Calculated properties

Formula, Case, Method, Remark, Result
N_O defect in a-In-Ga-Zn-O with a cation ratio of In:Ga:Zn = 5:1:6, "O site, originally CN = 4 with r(O–In) = 1.99, 2.19, 2.20, 2.24 Å", r2SCAN, "a learned potential made the glass; not checked against measurements, and a related check on crystals missed; a single hole may be bound too weakly; one site in one model", effective two-electron correlation energy (U_eff) -0.40 eV
"hole-induced peroxide defect (self-trapped holes, net charge +2) in amorphous In-Ga-Zn oxide of atomic ratio In:Ga:Zn = 1:1:4", "on atoms no more than a few Å from an O site at the VB top that originally had 1.87 Å, 1.94 Å and 1.96 Å bonds to Zn", HISS, "a learned potential made the glass; not checked against measurements, and a related check on crystals missed; a single hole may be bound too weakly; one site in one model; a lower form of another sort isn't counted", effective two-electron correlation energy (U_eff) -1.17 eV
Y on Hf's site near the interface of monoclinic HfO2(001) on amorphous SiO2, "0.9 Å into the monoclinic HfO2 layer from interface 2, 7-fold coordinated by O", HSE06, one site in one model; this method missed its lab check, "disproportionation energy U_eff for 2 D^q → D^(q+1) + D^(q−1), q = 0 -0.09 eV"
N_O defect in a-In-Ga-Zn-O with a cation ratio of In:Ga:Zn = 1:3:2, "O site, d(Ga–O) = 1.84, 1.85 Å and d(Zn–O) = 1.99 Å in the defect-free cell", DD-PBE0, "a learned potential made the glass; not checked against measurements, and a related check on crystals missed; a single hole may be bound too weakly; one site in one model", effective two-electron correlation energy (U_eff) 0.34 eV